Computed values

With r2SCAN, we obtain for a lead dopant on a niobium site in Mg4ZrNb3N8 (space group R-3m) (1 out of 6) an average DOS within approximately ±0.4 eV of the Fermi level of 0.273 states/eV per atom.
With HISS, we obtain for a (100)-oriented slab of Ca2Cu2Ga (≈8 Å thick, Ca → Mg substitution at the outermost Ca sites) an average DOS within approximately ±0.2 eV of the Fermi level of 0.397 states/eV per atom.